First-principles data

With PET-OMat-S (machine-learned potential), we obtain for TiNbNi2Zn2 in P-3m1, trigonal (+1% uniaxial deformation along [1-100]) a V/N of 13.8 Å^3/atom. Calculations on Mg2Ga2S5 in P-3m1, trigonal with optB88-vdW yield a V/N of 20.3 Å^3/atom.